Calculated properties

When SrO [P63/mmc] (+2% biaxial strain in the (11-20) plane, other dimensions held) is calculated with r²SCAN (remark: doubtful), the effective mass of electrons is 0.35 mₑ. In the lab, unstrained SrO (Fm-3m) shows an electron mass of 0.77 m_e (polaron, Hall mobility).
We ran PET-OMat-S (machine-learned potential) on CoGe4Mn3Y2 [P-4m2, #115] and found that its ΔEf is -0.53 eV atom⁻¹.